Simulation summary

With r2SCAN meta-GGA, we obtain for polar orthorhombic (Pca21) ZrO2 with V on 12.5% of the cation sites and N on 6.25% of the anion sites (stress-free, one quasi-random Zr28V4O60N4 cell, uniform polarization reversal through the tetragonal structure) (remark: not checked against measurements; the polar phase is strongly distorted; a more distorted form of the stress-free polar phase is lower) an energy barrier for polarization reversal of 56.2 meV per formula unit, a ΔE between final and initial polarization states, E_final − E_initial, with dopants kept on their original sites of 35.1 meV per formula unit and a ferroelectric polarization P_s along c, half of the total reversal 2P_s of 34.2 μC cm⁻².

Calculations on bond cleavage in SiIOCH₃* to yield CH₃O* and SiI* on the Si-terminated HfSi(210) slab (bulk cell with b < c < a) with r2SCAN+rVV10//rev-vdW-DF2 (remark: not checked against measurements) yield a reaction energy E_rxn, non-interacting separate adsorbates of 0.12 eV.

With PBEsol ΔSCF on r2SCAN+rVV10 geometries, we obtain for an O atom (in ClMoO2; bonded to Mo, and to 2 Ni of the surface) of reacted MoO2Cl2 (split into ClMoO2 (on Ni) and Cl (on Ni)) on pristine nickel (111) substrate (adsorbed at an areal density of 1.20/nm²) (remark: not checked against measurements; other products may be lower) an O 1s binding energy shift relative to O bonded to Mo in gas-phase MoO₂Cl₂ (work function of the adsorbate-free surface added) of -2.65 eV.

Calculations on the reaction Al(iPr-amd)(C2H5)* → Al(iPr-amd)* + C2H5* on Al-terminated NiAl(100) (iPr-amd: N,N'-diisopropylacetamidinate) with harmonic transition-state theory on r2SCAN+rVV10//rev-vdW-DF2 (remark: the same calculation in rev-vdW-DF2 missed its lab check on barriers; the barrier may be far too high, as the top wasn't joined to the reactant; no saddle, as the path falls straight to the products) yield a log10(k_f/s⁻¹) at 200 °C of 1.4, a log10(k_f/s⁻¹) at 300 °C of 3.8, a log10(k_f/s⁻¹) at 400 °C of 5.5 and a common logarithm of the rate constant of the back reaction in s⁻¹ per site, at 300 °C and unit coverages of 2.6.

Calculations on AlN(0001) with F at three quarters of a monolayer relative to top Al, after HF adsorption of 4.0 per nm² (surface unit cell of 1.00 nm²) with r2SCAN+rVV10 (remark: a rebuilt layer, which a real surface needn't reach; the polar slab has an unscreened field) yield an avg. Bader partial charge, added H on 1 N of 0.45 e and a d(H-N), mean for added H bonded to 1 N of 1.025 Å.

With RPBE//rev-vdW-DF2, we obtain for Al(CH3)2 adsorbed on Al-terminated θ-CuAl2(001) precovered with 1.1 iPr-amd per nm² (1.83 nm² cell, iPr-amd: N,N'-diisopropylacetamidinate) (remark: the same calculation in rev-vdW-DF2 missed its lab check on clean surfaces; the clean surface's cell may differ in width) a change in E_ads with respect to the pristine surface (positive = less strongly bound) of 0.21 eV.

Calculations on the gas-phase ion-pair formation e⁻ + Mo(C4H6)(CO)2 → Mo(CO)2⁻ + 1,3-C4H6⁺ + e⁻ (ligand: butadiene) with CCSD(T)//ωB97X-D3(BJ) (remark: not checked against measurements) yield a thermodynamic energy threshold E_thr at 0 K of 10.71 eV.

Calculations on an interstitial gold atom (Auᵢ) in alpha-diarsenic triselenide (chemical potentials referenced to the elemental phases) with rev-vdW-DF2 with HSE06 band edges (remark: a lower state may be missing; not checked against measurements) yield a defect formation energy at mid-gap of 0.82 eV and a preferred defect charge q with the electron chemical potential at mid-gap of 1 e.

With rev-vdW-DF2, we obtain for an ordered monolayer of the thiol C8H18S (R-SH → RS* + ½ H2, R = octyl) on pristine (111) facet of Al (3.63 molecules/nm², 1 per cell) (remark: not checked against measurements) a Φ_bare of 4.25 eV.

With r2SCAN+rVV10, we obtain for a shorted capacitor of tetragonal (P4mm) PbZr0.5Ti0.5O3 (001) between Ni-ended NiAl(001) electrodes (17 cation planes thick, ending in PbO, ordered alloy, CsCl-type NiAl strained to fit the film, abrupt single-domain model, at the interface that the polarization points toward) (remark: not checked against measurements) a distance between the film's outermost cation plane and the first electrode plane of 2.25 Å, a first-layer buckling of the electrode of 0.42 Å, an areal charge density σ of the nearer electrode half from Bader analysis of -0.53 e/nm², a mean O Bader charge (outermost O sites of the film) of -1.23 e and a maximum O–cation rumpling at the film's termination (positive for O outward) of -0.13 Å.

With RPBE, we obtain for Ge located at the Σ7 (0001) twist grain boundary of hcp Ru (one solute per 1.33 nm² of boundary area) (remark: the same calculation in r2SCAN missed its lab check) a min E_seg vs. substitutional solute in bulk Ru (E_seg < 0: segregation favored) of -0.67 eV.

Calculations on cubic boron monoarsenide (space group F4̄3m, no. 216) (under [110] uniaxial compressive stress) with HSE06 on r2SCAN geometries (remark: not checked against measurements; a rough estimate, from a coarse k-mesh) yield an ideal strength in compression (estimated at the strain where the r2SCAN stress peaks) of 83.8 GPa.

With HISS, we obtain for substitutional P on the Si site with added H near the Si₃N₄/Si(001) interface (Si side of interface 1, d = 9.3 Å) (remark: one site in one model; the passivant doesn't stay bonded at the defect; the same calculation in HSE06 missed its lab check) a thermodynamic charge-state transition energy (+2/+1) from the top of the silicon valence band of 0.44 eV.

With r2SCAN-D4//ωB97X-D3(BJ), we obtain for the gas-phase ion-pair formation e⁻ + SbH2(NEt2) → SbH(NEt2)⁺ + H⁻ + e⁻ (remark: not checked against measurements) a thermodynamic energy threshold E_thr at 0 K of 8.40 eV.

Calculations on SiH₂CH₃ adsorbed on the N(CH₃)₂-precovered Si-terminated NbSi₂(101̄2) surface (3.9 N(CH₃)₂/nm²) (1.53 nm² surface supercell) with RPBE//rev-vdW-DF2 (remark: the same calculation in rev-vdW-DF2 missed its lab check on clean surfaces; the surface itself rearranges) yield a formation energy w.r.t. CH₄(g) + SiH₄(g) + H₂(g) of 0.87 eV and a change in E_ads with respect to the pristine surface (positive = less strongly bound) of 0.94 eV.

With rev-vdW-DF2, we obtain for the dissociation step *CH₂CCHC → *CH₂C + *CHC on N/Ir(111) with 3.9 N atoms per nm² already on the surface (1.03 nm² surface supercell) (remark: not checked against measurements) a reaction energy E_rxn, non-interacting separate adsorbates of 0.45 eV.